Calculated properties

Cs4HgS2 (R-3m) by r²SCAN+rVV10 => E_f -1.1 eV atom⁻¹
HfFe3Ag2As4 (P21/c) by r²SCAN+rVV10 => E_f -0.2 eV atom⁻¹
Mn3Sc2In6Al13O36 (Cm) by r²SCAN => E_f -2.8 eV atom⁻¹
La5AsP3 (Cm) by HSE06 => E_f -1.6 eV atom⁻¹